Simulation summary

Compound, System, Theory, Remark, Core-electron binding energy shift ΔCEBE of Zn 2p from the Zn mean in the defect-free film [eV]
amorphous In-Ga-Zn oxide (In:Ga:Zn = 5:1:6), "Zn atom (neighbours O at 1.97, 2.00, 2.09 and 2.19 Å; H at 1.82 Å; nearest metal In at 3.02 Å; 1.82 Å from the defect) at an O vacancy holding two H (charge 0; as two H on metals; the missing O was bonded to 1 In and 3 Zn; nearest metals Zn at 1.9 Å, Zn at 1.9 Å, In at 2.1 Å, Zn at 2.2 Å and In at 3.6 Å)", LAK ΔSCF on r2SCAN geometries, not checked against measurements; a learned potential made the glass, -0.13